Computed values

amorphous InGaZnO4 of low density (5.24 g/cm³), O atom (bonded to 2 Ga and 1 Zn; 2.65 Å from the defect) at an O vacancy (charge 0; the missing O was bonded to 2 Ga and 1 Zn; nearest metals Ga at 1.6 Å, Ga at 1.7 Å, Zn at 2.6 Å, Ga at 3.3 Å and Zn at 3.5 Å) by r²SCAN (remark: not checked against measurements; a learned potential made the glass; with the core hole its sign may differ) → initial-state O 1s binding energy relative to the average for oxygen in the defect-free film -0.20 eV, initial-state O 1s core-level binding energy shift relative to the same atom in the defect-free structure 0.09 eV
a-In–Ga–Zn–O with cation ratio In:Ga:Zn = 5:1:3, O atom (bonded to 3 In; 3.38 Å from the defect) at an O vacancy (charge +2; the missing O was bonded to 3 In; nearest metals In at 2.3 Å, In at 2.6 Å, In at 2.6 Å, Zn at 2.9 Å and In at 2.9 Å) by r²SCAN (remark: not checked against measurements; a learned potential made the glass; without the cell's charged background, about 0.2 eV higher per unit of positive charge; with the core hole its sign may differ) → initial-state O 1s binding energy relative to the average for oxygen in the defect-free film -0.45 eV, initial-state O 1s core-level binding energy shift relative to the same atom in the defect-free structure 0.04 eV